First-principles data

## hexagonal Ca3Ag3As2P (space group P-62m, no. 189)
DFT-PBE results
remark: doubtful: it includes the strain energy of another functional's geometry
energy of mixing from CaAgAs and CaAgP in the P-62m structure: 5.426 meV/atom